{"compound": "niobium(III) nitride (NbN)", "space_group": "#187", "system": "solute Os atoms, rich limits set by the pure elements or spontaneous vacancies, ignoring other compounds", "method": "DFT (r2SCAN)", "remark": "not checked against measurements", "Nb-rich equilibrium activation enthalpy of interstitial diffusion, with its most stable site as the zero of energy [eV]": 8.58, "N-rich equilibrium activation enthalpy of interstitial diffusion, with its most stable site as the zero of energy [eV]": 11.24}
{"compound": "pristine Mo(110)", "system": "loss peak (mostly the antisymmetric stretch of H bonded to Mo and Si) in the infrared difference spectrum (after less before, reacting groups only, field normal to the surface, 20 cm-1 line width) of the step SiH2* → SiH* + H* (earlier: SiH4 dissociates at its bond to H, then the fragment gives H to the face), 1.1 nm² cell", "method": "r2SCAN+rVV10", "remark": "such values missed their lab check in r2SCAN+rVV10; the product may have lower forms", "vibrational frequency in the harmonic approximation [cm-1]": 1046}
{"compound": "zinc monoxide (ZnO)", "space_group": "#186", "system": "Na interstitial at the c-type screw TD, Burgers vector [0001], line along [0001], lowest core structure found, one defect per 10.4 Å of line", "method": "HSE06 on r2SCAN geometries", "remark": "the same calculation in r2SCAN missed its lab check in Si; the core shifts or is rebuilt, so it depends on the defects' spacing", "binding energy to the dislocation in charge state +1 (positive = attractive) [eV]": 2.02}
{"compound": "isolated slab with 6 metal-atom layers built from bulk ferroelectric Pca21 ZrO2 in the (111) orientation", "system": "polar axis c, with 1 × (OH⁻ added on the positive face and H⁺ added on the negative face), doped with 2 Y for Zr and 1 O vacancy per 46 Å² cell, dopants in the middle layers", "method": "r2SCAN+rVV10", "remark": "not checked against measurements; sensitive to the arrangement of H; the k-mesh can miss a band edge", "ionisation energy of the positively polarised face [eV]": 6.54, "ionization energy of the negative polar surface [eV]": 5.50, "χ (P⁺ surface) [eV]": 2.85, "χ (P⁻ surface) [eV]": 1.81, "calculated VBM–CBM gap (counting any surface states) [eV]": 3.69}
{"compound": "amorphous indium-gallium oxide (2:1 In:Ga)", "system": "O atom (bonded to 2 In and 1 Ga; 2.53 Å from the defect) at an O vacancy (charge 0; the missing O was bonded to 4 In; nearest metals In at 1.8 Å, In at 2.1 Å, In at 2.3 Å, In at 2.7 Å and Ga at 3.7 Å)", "method": "HSE06 on r2SCAN geometries", "remark": "such values missed their lab check; a learned potential made the glass", "¹⁷O quadrupole coupling constant (C_Q) [MHz]": 5.16}
{"compound": "RuAl(110)/Pca2_1-Hf0.5Zr0.5O2(001)/RuAl(110) heterostructure under short-circuit boundary conditions", "system": "8 cation planes thick, ordered alloy, CsCl-type RuAl strained to fit the film, abrupt single-domain model, polarization counted from cubic fluorite, with 1/2 O removed and 1/2 N added for each outermost cation at its top interface, polarized away from the top interface, at the interface that the polarization points away from", "method": "r2SCAN+rVV10", "remark": "not checked against measurements", "2D density of Zr(film)···Ru(electrode) close contacts [per nm²]": 5.0, "minimum distance between Zr in the film and Ru in the electrode [Å]": 2.72, "average Zr(film)–Ru(electrode) bond length [Å]": 3.16, "2D density of Hf(film)···Ru(electrode) close contacts [per nm²]": 6.3, "minimum distance between Hf in the film and Ru in the electrode [Å]": 2.76, "average Hf(film)–Ru(electrode) bond length [Å]": 3.27}
{"compound": "reaction Rh(acac)(cod)* + O* → Rh(cod)* + CH3C(O)2CHC(CH3)O* on Rh(111) precovered with 5.1 O per nm²", "system": "1.57 nm² cell, acac: acetylacetonate, cod: 1,5-cyclooctadiene", "method": "harmonic transition-state theory on r2SCAN+rVV10//rev-vdW-DF2", "remark": "the same calculation in rev-vdW-DF2 missed its lab check on clean surfaces' barriers; the barrier may be far too high, as the path may not begin at the reactant's lowest pose; the barrier may be too low, as DFT didn't follow the whole path; DFT didn't follow the whole path; the slab's lower magnetic state isn't used; may be too fast, as any rise to the separated fragments isn't counted", "log10 of the forward rate constant in s⁻¹ at 200 °C, per site at unit coverages": -5.5, "log10 of the forward rate constant in s⁻¹ at 300 °C, per site at unit coverages": -2.3, "log10 of the forward rate constant in s⁻¹ at 400 °C, per site at unit coverages": 0.0}
{"compound": "La2O3 (0001) (hexagonal, hydroxylated, 10.0 OH/nm²)", "system": "reaction O-H* + O-AlMeCl* → (O)2AlCl* + CH4 (later ligand exchange; following O-H* + AlMe2Cl → O-AlMeCl* + CH4; the grafted Al is bonded to one O and one OH of the surface), 1.20 nm² cell", "method": "HSE06-D3(BJ)//r2SCAN+rVV10", "remark": "r2SCAN+rVV10 missed its lab check on barriers", "activation energy barrier (Ea) [eV]": 1.91, "barrier for the back reaction of the adsorbed products [eV]": 0.91}
{"compound": "monoclinic zirconium(IV) oxide", "space_group": "#14", "system": "C-F pair (C_O–F_O), charge 0, spin 1/2, on the O site with 4 Zr at a mean 2.21 Å and the O site with 3 Zr at a mean 2.09 Å, about C1 symmetry, nucleus: C with 4 Zr at 2.20 to 2.27 Å, part of the defect and with the most spin", "method": "hybrid DFT (HSE06)", "remark": "this charge is never the stable one", "smallest-magnitude principal component of the carbon-13 HFC tensor [MHz]": -37.1, "A(¹³C) principal value (second largest in magnitude) [MHz]": -37.3, "¹³C hyperfine tensor eigenvalue with the largest absolute value [MHz]": 135, "core spin-polarisation contribution to the ¹³C Fermi contact term [MHz]": -67.1}
{"compound": "Si(111), with one Cl on each top Si atom", "system": "recoil ejection of Si from the surface, kick along the outward normal to the Si atom, which has 4 Si-Si bonds to the surface and lies 2.83 Å below the highest atom, 1.15 nm² cell at 0 K, one trajectory after a recoil of 14.1 eV", "method": "r2SCAN molecular dynamics", "force on Si at 49.03 fs (positive back toward the surface) [eV/Å]": 0.68, "force on Si at 57.19 fs (positive back toward the surface) [eV/Å]": 1.32, "force on Si at 67.77 fs (positive back toward the surface) [eV/Å]": 2.00, "force on Si at 80.15 fs (positive back toward the surface) [eV/Å]": 1.67, "force on Si at 92.57 fs (positive back toward the surface) [eV/Å]": 1.36, "force on Si at 110.62 fs (positive back toward the surface) [eV/Å]": 0.69}
{"compound": "atomic H adsorbed on Si-terminated MnP-type RhSi(011) (axes b < a < c) precovered with 4.4 PF3 per nm²", "system": "1.58 nm² cell", "method": "RPBE//rev-vdW-DF2", "remark": "the same calculation in rev-vdW-DF2 missed its lab check on clean surfaces", "E_f [reference species: H2(g)] [eV]": -0.05, "shift in adsorption energy vs. the clean surface (positive if weaker) [eV]": 0.17}
{"compound": "Ir(C2H4)2Cp adsorbed on Ir(111) precovered with 1.9 (Cp) per nm²", "system": "1.61 nm² cell", "method": "r2SCAN+rVV10//rev-vdW-DF2", "remark": "the same calculation in rev-vdW-DF2 missed its lab check on clean surfaces; the layer has a lower arrangement that the search missed", "formation energy (against Ir(C2H4)2Cp(g)) [eV]": -1.23}
{"compound": "zinc blende gallium monophosphide", "system": "Rh replacing Ga, net spin 1 μB at charge +1 and 0 μB at charge 0", "method": "HISS", "remark": "the spin is unsure; a lower electronic state was found; the carrier changes its orbital on the way; such barriers missed their lab check, and real ones can be far lower", "ΔEb for hole capture, q = 0 (classical, from potential energy curves along the configuration coordinate) [eV]": 0.09, "hole capture barrier from Marcus theory (initial charge state 0) [eV]": 0.07}
{"compound": "amorphous indium-gallium oxide (1:2 In:Ga)", "system": "O atom (neighbours Ga at 1.85 Å (which has 4 O), Ga at 1.89 Å (4 O), Ga at 1.99 Å (4 O); 2.43 Å from the defect) at an O vacancy holding one H (charge 0; as H on metal; the missing O was bonded to 3 Ga; nearest metals Ga at 1.6 Å, Ga at 1.9 Å, Ga at 2.3 Å, In at 3.3 Å and In at 3.7 Å)", "method": "DFT (r2SCAN)", "remark": "not checked against measurements; a learned potential made the glass; it may ionize in a larger cell; this form is never the stable one in HSE06", "¹⁷O a_iso [MHz]": -90.0, "¹⁷O hyperfine principal value (smallest in magnitude) [MHz]": -83.0, "principal ¹⁷O hyperfine coupling constant of intermediate magnitude [MHz]": -84.0, "principal ¹⁷O HFCC (largest in magnitude) [MHz]": -105}
{"compound": "amorphous Si4O5N2", "system": "reaction Si-N + HBr → Si-Br + H-N of one molecule with one Si-N bond, at one 1.73 Å bond picked as typical, with the attacked Si bonded to 2 O and 2 N, and the leaving N to 3 Si at angles of 107° and 129° to the bond, in the product", "method": "r2SCAN+rVV10", "remark": "a learned potential made the glass; the attacked bond doesn't fully break", "leaving-group distance d(Si–N_lg) at the attacked Si [Å]": 1.88, "distance of the molecule's bromine atom from the attacked silicon atom [Å]": 2.48, "Br(molecule)–H(transferred) distance [Å]": 2.44, "N···H distance (leaving atom to transferred atom) [Å]": 1.05}
{"compound": "ordered Mg0.75Cd0.25Te", "space_group": "#215", "system": "vanadium replacing Mg, an ordered alloy, with the pure elements as reservoirs", "method": "r2SCAN+rVV10 with HSE06 band edges", "remark": "not checked against measurements", "ΔHf (EF = E_VBM + Eg/2) [eV]": 1.93, "defect charge state q (EF at midgap) [e]": 0.00}
{"compound": "Th diffusion along the coincidence interface of Ir(111) with N-terminated wurtzite AlN(000-1)", "system": "matched at 4:3 surface cells, rotated by 30°, AlN strained by 1% and 1%", "method": "DFT (r2SCAN)", "remark": "this method missed its lab check; an idealized interface", "relative energy of substitutional Th, referenced to the most stable Th state there [eV]": 0.51, "E(Th_Ir + V_Ir pair) − E(most stable Th state there) [eV]": 0.00, "Th interstitial(cy) energy relative to the Th ground-state configuration there [eV]": 1.07}
{"compound": "divanadium nitride (V2N)", "space_group": "#162", "system": "Mo replacing vanadium, rich limits set by the pure elements or spontaneous vacancies, ignoring other compounds", "method": "PBEsol on r2SCAN geometries", "remark": "not checked against measurements", "Mo impurity formation energy in the V-rich limit, referenced to bulk Mo [eV]": 1.10, "Mo impurity formation energy in the N-rich limit, referenced to bulk Mo [eV]": -0.58}
{"compound": "P21/c monoclinic phase of HfO2 with Ba dopants at 6.25% of cation sites and charge-neutralizing O vacancies at 3.12% of sites", "system": "clamped to the polar phase's (111) plane at -2% biaxial strain, in its own lowest orientation, one quasi-random Hf30Ba2O62 cell", "method": "r2SCAN+rVV10", "remark": "the monoclinic phase is strongly distorted", "crystal volume per cation-sublattice site [Å³]": 34.58, "in-plane film stress, averaged over the two in-plane directions (tensile > 0) [GPa]": -3.8}
{"compound": "zircon (ZrSiO4)", "system": "Y-Y pair (Y_Zr–Y_Zr), charge -1, spin 1/2, about Cs symmetry, nucleus: Zr with 8 O at 2.12 to 2.30 Å, 4.1 Å from the atom with the most spin", "method": "PBEsol on HSE06 geometries", "remark": "the isotropic part is numerically unsure by about 3 MHz; the isotropic part lacks core polarization", "⁹¹Zr isotropic hyperfine coupling constant [MHz]": 1.33}
{"compound": "zinc-blende GaAs", "space_group": "F-43m", "system": "Ag on Ga's site, net spin 2 μB at charge 0 and 1 μB at charge -1", "method": "DD-r2SCAN", "remark": "such values missed their lab check", "relaxation energy in charge state 0, from the equilibrium geometry of charge state -1 [eV]": 0.08, "Huang–Rhys factor in charge state 0, starting from the geometry of charge state -1": 5.5, "1D effective phonon energy ħΩ, charge 0, 0/-1 CCD [meV]": 13, "relaxation energy in charge state -1, from the equilibrium geometry of charge state 0 [eV]": 0.09, "Huang–Rhys factor in charge state -1, starting from the geometry of charge state 0": 5.9, "1D effective phonon energy ħΩ, charge -1, 0/-1 CCD [meV]": 13}
{"compound": "initially clean, siloxane-capped alpha-quartz SiO2(0001) after adsorption of 2.8 × 10¹⁴ HBr molecules/cm²", "system": "1.44 nm² cell", "method": "RPBE//r2SCAN+rVV10", "remark": "a rebuilt layer, which a real surface needn't reach", "ΔE_vac vs. the unmodified surface (referenced to the potential deep in the slab) [eV]": -0.29}
{"compound": "layered hexagonal (held flat) Al0.67Sc0.33N with Y on 16.7% of the cation sites", "system": "clamped to the wurtzite phase's (0001) plane at +1% biaxial strain, one quasi-random Al24Sc16Y8N48 cell", "method": "r2SCAN+rVV10", "average AIM (Bader) charge of Al [e]": 2.50, "average AIM (Bader) charge of Sc [e]": 1.87, "average AIM (Bader) charge of Y [e]": 1.94, "average AIM (Bader) charge of N [e]": -2.19}
{"compound": "reaction O2* → 2 O* on Si/Ti-terminated C54-TiSi2(131) (axes a < b < c)", "method": "rev-vdW-DF2", "remark": "not checked against measurements", "ΔE of reaction with adsorbates at infinite separation [eV]": -5.47}